First-principles data

Gd₃CHSe₂ [P6₃/mmc] by DFT-PBE -> density 7.81 g/cm³, energy above competing phases 21 meV/atom, cohesive energy 5.02 eV/atom
PtIr₆B₃ [R3m] by DFT-PBEsol -> density 19.08 g/cm³